DFT results

dissociative electron attachment to gas-phase SiH₂I₂ yielding SiHI₂⁻ + H by CCSD(T)//ωB97X-D3(BJ) (remark: not checked against measurements) → thermochemical onset at 0 K 0.89 eV
Pb₂ZrTiO₆ in R3m, No. 160, La replacing Pb, on the 3a site with 9 O neighbours at a mean 2.77 Å by DFT-HSE06 (remark: a lower state may be missing; this method missed its lab check on levels) → E_ZPL (hole capture, initial charge 0) 3.28 eV, E_rel (h⁺ capture at q = 0) 0.75 eV, avg. phonon energy (h⁺ capture at q = 0) 78 meV, lower bound on the HR factor for hole capture at charge 0 9.6, classical hole capture barrier from the configuration coordinate diagram (initial charge 0) 2.12 eV, peak emission energy Eem for hole capture at charge 0 (if radiative) 2.53 eV
Si(100)-(2×1):H with H–Si–Si–H dimers, O atom (in C5H9O2; bonded to C, and to Si of the surface; accepting an H bond from O) of reacted acetylacetone (enol) (turned into C5H9O2 (with H from the slab, on Si)), coverage 0.85 per nm² by r2SCAN on r2SCAN+rVV10 geometries (remark: other products may be lower) → atoms-in-molecules (AIM) charge on O in the ground state -1.38 e, Bader charge of O with the core hole (hole charge included) -0.82 e, number of electrons gained by the adsorbate on core-hole formation from Bader analysis, which overestimates the charge transfer 0.20
pseudomorphic Ru/Ta(110) by RPBE (remark: the same calculation in r2SCAN+rVV10 missed its lab check on wetting) → per-atom energy of deposited monolayer 1 relative to the unstrained bulk metal (negative if the film wets the substrate) -0.28 eV, energy per atom to add ML 2, referenced to strain-free bulk metal 0.85 eV, energy per atom to add ML 3, referenced to strain-free bulk metal 0.36 eV, excess surface energy of the monolayer-covered substrate over the bare substrate, bulk-metal reference -0.56 J m-2, adsorption energy per atom of the first monolayer, free-atom reference (positive = exothermic) 6.25 eV, energy per film atom to move the first monolayer from on top of the substrate to just below its top layer 0.08 eV
non-crystalline In–Ga–Zn oxide with [In]:[Ga]:[Zn] = 1:3:6, Ga atom (bonded to 4 O at 1.82 to 1.88 Å), defect-free, quenched sample 2 by DFT-r2SCAN (remark: such values missed their lab check; a learned potential made the glass; the sign means little, as η is near 1) → ⁷¹Ga quadrupolar coupling constant C_Q -12.0 MHz, asymmetry parameter of the nuclear quadrupole interaction 0.96
dissociation of adsorbed SiH₂Cl into adsorbed SiH₂ and Cl on Mo(111) by rev-vdW-DF2 (remark: this method missed its lab check; no saddle was found on the path) → proposed-path barrier height above the adsorbed initial state 0.00 eV
a-SiN:H with 20 at.% H (Si₄₄N₆₂H₂₆ model), reaction Si-H + NH3 → Si-NH2 + H2 of one molecule with one Si-H bond, mean over 3 typical bonds by r2SCAN+rVV10 (remark: this method missed its lab check on reaction energies; the glass is a bond-switching model; at some sites it includes a lasting rearrangement of the glass) → energy of reaction (referenced to the free gas and pristine glass, with the byproduct desorbed to the gas phase, negative when favorable) -0.42 eV
gaseous OsOF, name: fluorooxoosmium by binary-encounter-Bethe (BEB) theory on Hartree-Fock orbitals with an ωB97M-V threshold (remark: not checked against measurements; its ionization threshold is unsure; Hartree-Fock's electronic state may differ from DFT's) → peak total electron-impact ionisation cross-section 7.06 Å², electron energy E_max at peak ionization cross section 92 eV
MoP in P-6m2, free-standing 1.11 nm thick (0001) film, 7 atomic layers, both faces Mo-terminated, with 5.5 O atoms/nm² adsorbed in an ordered layer on the top face by RPBE on rescaled r2SCAN geometries → DOS(EF) normalised by the number of atoms in the conductor 0.836 states/(eV atom)
gaseous YCl2(NHMe), name: dichloro(methylamido)yttrium by ωB97M-V without VV10//ωB97X-D3(BJ) (remark: not checked against measurements) → rotationally averaged electronic polarisability in the static limit 13.2 Å^3
non-crystalline In–Ga–Zn oxide with [In]:[Ga]:[Zn] = 2:1:1, Zn atom (bonded to 4 O at 1.93 to 2.16 Å), defect-free, quenched sample 7 by DFT-r2SCAN (remark: such values missed their lab check; a learned potential made the glass) → ⁶⁷Zn quadrupole coupling constant (C_Q) 24.4 MHz, asymmetry parameter of the nuclear quadrupole interaction 0.30
wurtzite AlN doped with B (16.7% of all cation sites), with the dopants restricted to alternating c-planes, stress-free, Al40B8N48 cell, single domain by DFT-HSE06 (remark: not checked against measurements) → stiffness tensor element c11 400 GPa, stiffness tensor element c12 137 GPa, stiffness tensor element c13 118 GPa, stiffness tensor element c33 410 GPa, stiffness tensor element c44 129 GPa